r2SCAN predicts that Al at infinite dilution in B2 RuSi (remark: it replaces Si; with a chemical potential of -1.3 eV for the replaced atom) has a solution energy E_sol (elemental solute reference) of -2.19 eV.
r2SCAN predicts that the (10-14) surface of Mg2SeS (R-3m) (ending in Mg2SeS over Mg2SeS) has an outward displacement of the outermost Mg atoms relative to the slab centre of -0.14 angstrom, an outward displacement of the outermost S atoms relative to the slab centre of -0.01 angstrom and an outward displacement of the outermost Se atoms relative to the slab centre of 0.17 angstrom.
r2SCAN predicts that the (Na_Cd–V_Cd) defect complex in zinc-blende CdTe (F-43m, #216) has a metastable (−/2−) double acceptor level above the valence band of 0.75 eV and a metastable (2−/3−) triple acceptor level above the valence band of 0.86 eV.
r2SCAN predicts that Te at infinite dilution in hexagonal TaSi2 (remark: it replaces Si) has a solution energy E_sol at solute saturation of 2.65 eV and a volume change of the host lattice of 9.5 Å³ per solute atom.
r2SCAN predicts that a random mixed crystal of Hf0.75Zr0.25 (P63/mmc, #194) has a formation energy of 0.01 eV/atom.
r2SCAN+rVV10 predicts that the (10-10) facet of Tb5Sb3 (terbium antimonide) (P63/mcm, #193) (top layer Sb, then Tb) has an electron work function of 3.89 eV.
r2SCAN+rVV10 gives the (001) facet of ReO2F3 (P21/c, #14) (top layer O, then O and F, from the bulk band edges) an E_vac − E_VBM of 9.38 eV.
HSE06 predicts that the (Ca_Ga–Mg_Ga) defect complex in hexagonal GaN (remark: the host may rearrange around Ca_Ga–Mg_Ga(+1)) has a magnetic moment (q = +1) of 1 μ_B.